{"formula": "amorphous HfO2 with 6.7 OH per nm²", "case": "reaction O-H* + HfCl4 → O-HfCl3* + HCl at a full inhibitor layer of benzoic acid (bound by PhCOOH + OH* → C7H5O2* + H2O; 5.0 per nm²), 1.19 nm² cell, gas at 10 Pa", "xc": "transition-state theory on HSE06-D3(BJ)//r2SCAN+rVV10", "remark": "not checked against measurements; from a constrained structure, not a true saddle; one patch of a glass that a learned potential made; with estimated vibrations", "log10 k_fwd (k_fwd in s⁻¹, adsorbed reactant) at 250 °C": -27.3}